- amorphous InGaZnO4 of low density (5.53 g/cm³), O atom (neighbours Ga at 1.91 Å (which has 5 O), Zn at 1.92 Å (4 O), In at 2.13 Å (5 O)), defect-free, quenched sample 2, 1 eV broadening, energy scale calibrated to ZnO's measured peak: LAK with a full core hole on r²SCAN geometries (remark: not checked against measurements; a learned potential made the glass) peak cross-section of the O K-edge absorption (1st of 4 peaks) 0.87 Mb, peak cross-section of the O K-edge absorption (2nd of 4 peaks) 0.72 Mb, peak cross-section of the O K-edge absorption (3rd of 4 peaks) 0.61 Mb, peak cross-section of the O K-edge absorption (4th of 4 peaks) 0.60 Mb
- beta-Si3N4 (P63/m), interstitial Al: r2SCAN distance from the Al atom to its nearest neighbour, N (charge +3) 2.26 Å, distance from the Al atom to its nearest neighbour, N (charge +2) 2.15 Å, distance from the Al atom to its nearest neighbour, N (charge +1) 1.74 Å, distance from the Al atom to its nearest neighbour, N (charge -3) 1.84 Å, distance from the Al atom to its nearest neighbour, N (charge -4) 1.84 Å, distance from the Al atom to its nearest neighbour, N (charge -5) 1.88 Å
- interstitial Mo in amorphous Nb₂O₅, in the +1 charge state, mean over the most stable site of each cell: r2SCAN (remark: this method missed its lab check; a learned potential made the glass) distance from Mo to its nearest atom 2.02 Å
- B2 RuGa (#221): r²SCAN + spin-orbit coupling + Boltzmann transport (remark: the same calculation in r2SCAN missed its lab check) electron mean free path at 295 K, as ρλ over the phonon-limited resistivity 5.58 nm, current-weighted electron mean free path at 295 K 6.03 nm
- amorphous HfO2 with 6.7 OH per nm², reaction Hf(NMe2)4 → HfC8H24N4(H)* (in which the surface's O-H bond parts, with what it took from the surface in brackets; Hf(NMe2)4 = tetrakis(dimethylamido)hafnium) at a full inhibitor layer of CF3COOH (bound by CF3COOH + OH* → C2O2F3* + H2O; 4.2 per nm²), less one molecule per cell,, 1.19 nm² cell, gas at 10 Pa: transition-state theory on r²SCAN+rVV10 (remark: not checked against measurements; from a constrained structure, not a true saddle; one patch of a glass that a learned potential made; with estimated vibrations) log10 of the prefactor of the reaction from the adsorbed state in s⁻¹ (250 °C) 9.9, log10 of the rate constant of the reaction from the adsorbed state in s⁻¹ (250 °C) 9.3
- clean (0001) surface of ruthenium, C atom (in C9H15Pt; bonded to 2 H and C, and to Ru of the surface) of the adsorbed product of the step Pt(MeCp)Me3 → C9H15Pt* + H* (Pt(MeCp)Me3 dissociates at a C-H bond of the ring's methyl), at a coverage of 0.99/nm²: PBEsol ΔSCF on r²SCAN+rVV10 geometries (remark: not checked against measurements; the product may have lower forms) core-level C 1s binding-energy shift (relative to C bonded to 3 H and C in gaseous Pt(MeCp)Me3, after adding the adsorbate-free surface's work function) -1.85 eV
- gas-phase dissociation NbMe → Nb + CH3: B2GP-PLYP-D3(BJ)//ωB97X-D3(BJ) (remark: not checked against measurements) bond dissociation energy at 0 K 2.55 eV
- Mo(110), with half a layer of O in threefold hollows (2×1), C atom (bonded to 2 H, O and C) of intact adsorbed BuOH, coverage 0.89 per nm²: r²SCAN+rVV10 bond length C-H 1.09 Å, bond length C-O 1.48 Å, bond length C-C 1.51 Å, height above the adsorbate-free surface's top heavy atom 2.1 Å
- hydroxylated monoclinic ZrO₂(-111) facet bearing 4.5 bridging OH groups per square nanometer, MoO2Cl2 adsorbed on a full inhibitor layer of butanal (bound by butanal + H* → C4H9O*; 3.0 per nm²), 1.33 nm² surface unit cell, gas-phase pressure of 10 Pa: transition-state theory on rev-vdW-DF2//r²SCAN+rVV10 (remark: not checked against measurements; it binds more strongly between the inhibitors; rates may be too high at low temperature; with estimated vibrations) log10 of the equilibrium fractional coverage by the intact molecule, ignoring reactions (400 °C) -6.5
- gas-phase reaction HfCp2Cl2 + C6H5OH → Hf(OC6H5)Cp2Cl + HCl, second reactant: a molecular model of a phenolic hydroxyl; surface modeled: an oxidised carbon mask, or a resist: ωB97M-V//ωB97X-D3(BJ) Eckart tunneling factor at the highest transition state (100 °C) 1, Eckart tunneling factor at the highest transition state (200 °C) 1, Eckart tunneling factor at the highest transition state (300 °C) 1, Eckart tunneling factor at the highest transition state (400 °C) 1
- surface dissociation step H₂(ad) → 2 H(ad) on iridium(111): RPBE//rev-vdW-DF2 (remark: not checked against measurements) reaction energy (each species adsorbed separately) -0.77 eV
- amorphous multicomponent oxide with In, Ga and Zn cations in a mole ratio of 1:2:1, In atom (bonded to 6 O; 3.58 Å from the defect) at an O vacancy holding two H (charge 0; as two H on metals; the missing O was bonded to 1 Ga and 3 Zn; nearest metals Zn at 1.7 Å, Zn at 1.9 Å, Zn at 1.9 Å, Ga at 2.4 Å and In at 3.5 Å): r2SCAN (remark: such values missed their lab check, which had only other elements; a learned potential made the glass; includes a lasting rearrangement of the glass; the sign means little, as η is near 1) quadrupole coupling C_Q of ¹¹⁵In 204 MHz, field-gradient asymmetry η 0.90
- surface decomposition of SiHI₂* to SiI₂* + H* on the Si termination of TaSi₂(10-12): r²SCAN+rVV10//rev-vdW-DF2 (remark: the same calculation in rev-vdW-DF2 missed its lab check) activation barrier from the adsorbed reactant 0.22 eV
- magnesium-doped Hf₀.₅Zr₀.₅O₂ in the polar Pca2_1 phase, Mg on 3.12% of cation sites with compensating V_O on 1.56% of O sites, Zr₁₆Hf₁₅MgO₆₃ SQS (one configuration), (111) film, in-plane strain 0% biaxial, single domain, long axis labelled 1, polarization axis labelled 3 with its sense taken from the fluorite parent: PBEsol (remark: not checked against measurements) piezoelectric constant e33 -1.29 C/m², piezoelectric constant e31 -1.39 C/m², piezoelectric constant e32 -1.51 C/m², piezoelectric constant e15 -0.23 C/m², piezoelectric constant e24 0.71 C/m²
- gas-phase dissociative ionization e⁻ + AlH(OiPr) → AlH⁺ + OiPr + 2 e⁻: r²SCAN-D4//ωB97X-D3(BJ) (remark: not checked against measurements) thermochemical threshold energy at 0 K 11.65 eV
- amorphous In-Ga-Zn oxide (In:Ga:Zn = 4:1:1), In atom (with a share of the trapped electrons; neighbours O at 2.11, 2.14, 2.26 and 2.35 Å; H at 2.25 Å; nearest metal In at 2.90 Å; 1.99 Å from the defect) at an O vacancy holding one H (charge -1; as H on metal; the missing O was bonded to 4 In; nearest metals In at 1.8 Å, In at 2.0 Å, In at 2.6 Å, In at 2.8 Å and In at 3.4 Å): LAK ΔSCF on r²SCAN geometries (remark: not checked against measurements; a learned potential made the glass; it may ionize in a larger cell; metals trap two of the electrons, and in HSE06 such forms are almost never as stable as charge +1; without the cell's charged background, about 0.2 eV higher per unit of positive charge) core-level In 3d binding-energy shift (relative to its element's mean in the defect-free film) -0.44 eV
- amorphous MoO₃ with 4.1 OH/nm² (model of the native oxide on Mo), reaction O-H* + MoO2(acac)2 → O-MoO(OH)(acac)2* (MoO2(acac)2 = bis(acetylacetonato)dioxomolybdenum), 1.46 nm² supercell: ωB97M-V//r²SCAN+rVV10 (remark: not checked against measurements; one patch of a glass that a learned potential made) reaction energy (from the separated reactants to the adsorbed products) -0.52 eV
- CH₂C(CH₂)N(a) → CH₂CN(a) + CH₂(a) at the Si-terminated CoSi₂(111) surface: rev-vdW-DF2 C-C distance in the transition state (breaking bond) 2.25 Å, magnitude of the transition state's imaginary frequency (rigid slab) 386 cm-1, net Bader charge on the adsorbate in the transition state -2.10 e, zero-point correction to the forward barrier -0.12 eV
- Si₃₆O₇₅H₆ model of amorphous SiO₂ with a 1:6 OH-to-Si ratio, one NH3 molecule, lowest-energy solute site in one amorphous cell, centred 2.26 Å from the nearest atom of the solute-free host, minimum solute–host separation r(N–H) = 1.55 Å: PBE0-D3(BJ) on r²SCAN+rVV10 geometries (remark: not checked against measurements; the glass is a bond-switching model) solution energy (from the free gas, negative if bound) -0.88 eV
- amorphous multicomponent oxide with In, Ga and Zn cations in a mole ratio of 1:3:6, O atom (bonded to 1 In, 1 Ga and 1 Zn; to 1 In, 1 Ga and 2 Zn without the defect; 3.60 Å from the defect) at an O vacancy (charge +2; the missing O was bonded to 1 Ga and 3 Zn; nearest metals Zn at 2.2 Å, Ga at 2.5 Å, Zn at 2.6 Å, Zn at 2.7 Å and Zn at 3.4 Å): LAK on r²SCAN geometries (remark: such values missed their lab check; a learned potential made the glass) quadrupole coupling C_Q of ¹⁷O 4.22 MHz
- gaseous ScCl2(OiPr): PBE0-D3(BJ) Sc-Cl distance (centre to ligand) 2.305 Å, Sc-O distance (centre to ligand) 1.815 Å, intrinsic atomic orbital charge on the central Sc 1.35 e, Bader charge on the central Sc 2.04 e
- ALD surface step HCOOH* + Cl* → HCOO* + HCl* on Rh(111) with 6.0 nm⁻² of preadsorbed Cl, surface cell area 1.01 nm²: harmonic transition-state theory on rev-vdW-DF2 (remark: this method missed its lab check on clean surfaces' barriers) log10 of the forward rate constant in s⁻¹ (200 °C, per site at unit coverages) 4.3, log10 of the forward rate constant in s⁻¹ (300 °C, per site at unit coverages) 5.8, log10 of the forward rate constant in s⁻¹ (400 °C, per site at unit coverages) 6.8, log10 of the backward rate constant in s⁻¹ (300 °C, per site at unit coverages) 9.0
- zinc blende ZnO with Mg on 50% of the cation sites, stress-free, one quasi-random Zn24Mg24O48 cell: HSE06 on r²SCAN+rVV10 geometries (remark: not checked against measurements) highest filled level relative to the wurtzite phase's (aligned at the anions) 0.01 eV, lowest empty level relative to the wurtzite phase's (aligned at the anions) -0.12 eV
- planar-constrained hexagonal h-Al₀.₆₇Sc₀.₃₃N with 16.7% of the cations replaced by Ga, +3% biaxial strain relative to the wurtzite phase's (0001) plane, one Al₂₄Sc₁₆Ga₈N₄₈ SQS cell: r²SCAN+rVV10 (remark: not checked against measurements) energy relative to the wurtzite film 105.8 meV per formula unit
- bare AlN(10-10) surface, ordered monolayer of the thiol C8H18S (R-SH → RS* + H*, R = octyl, H* on a surface anion): BEEF-vdW on rev-vdW-DF2 geometries (remark: not checked against measurements; a small difference, which magnifies errors) reaction energy per added molecule (on going from 2.59 to 3.24 per nm², negative if favourable) -3.7 eV, reaction energy per added molecule (on going from 3.24 to 4.32 per nm², negative if favourable) -3.0 eV
- V_O with added Cl near the a-HfO₂/a-In₃GaZn₂O₈ interface, d_int = 0.1 Å (in a-HfO₂, from interface #1): HISS (remark: one site in one model; a lower structure may be missing; not checked against measurements) passivation reaction energy (negative if exothermic) exchanging atoms with Cl2 molecules (Fermi level at mid-gap of amorphous In3GaZn2O8) 0.44 eV, passivation reaction energy (negative if exothermic) from HCl, releasing 1/2 H2 (Fermi level at mid-gap of amorphous In3GaZn2O8) 1.46 eV
- 2×1-reconstructed clean Ge(001), reaction SiH3CH3(g) → SiH2CH3* + H* (dissociative adsorption) at the two atoms of one dimer (bare Ge and bare Ge), 2.56 nm² surface cell: HSE06-D3(BJ)//r²SCAN+rVV10 (remark: not checked against measurements) adsorption energy before reaction (negative if bound) -0.64 eV, reaction energy (from the separated reactants to the product) -1.69 eV
- YAl₃N₄ (#8), substitutional magnesium on the aluminum site, ordered alloy, Wyckoff position 2a, coordinated by 4 N at an average distance of 1.95 Å: DD-RSH-CAM (remark: this charge state isn't settled) distance from the Mg atom to its nearest neighbour, N (charge +3) 2.02 Å, displacement of the Mg atom from the lattice site (charge +3) 0.82 Å, distance from the Mg atom to its nearest neighbour, N (charge +2) 2.01 Å, displacement of the Mg atom from the lattice site (charge +2) 0.66 Å
- NH* on Cu(111), surface cell area 0.9 nm²: rev-vdW-DF2 (remark: the surface itself rearranges) work function (6.7 per nm²) 4.12 eV, mean Bader charge per adsorbate (6.7 per nm²) -0.78 e, work function (8.9 per nm²) 3.92 eV, mean Bader charge per adsorbate (8.9 per nm²) -0.79 e
- SiMe3F adsorbed on Si(100)-(2×1), with one OH and one H on each dimer, and every OH on the same side of the row, adsorbed without dissociation, 0.85/nm²: r²SCAN+rVV10 shortest hydrogen bond (O-H···F, from the surface's H to the acceptor) 1.85 Å, largest change in Si-F bond length on adsorption 0.021 Å
- gas-phase proton-transfer reaction TaI₅ + HCl → TaClI₄ + HI: PW6B95-D3(BJ)//ωB97X-D3(BJ) (remark: the same calculation in ωB97M-V missed its lab check on transition metals' reaction enthalpies) reaction enthalpy at 298 K -10.9 kJ/mol
- Fe interstitial inside the layer of free-standing monolayer 2H-MoS₂: HSE06 (remark: the same atoms are lower as another defect; such values missed their lab check) transition level above valence band (+2/+1) -0.33 eV, transition level below conduction band (+2/+1) 2.55 eV, transition level relative to the vacuum level (+2/+1) -6.70 eV, transition level above valence band (+1/0) 1.22 eV, transition level below conduction band (+1/0) 1.00 eV, transition level relative to the vacuum level (+1/0) -5.16 eV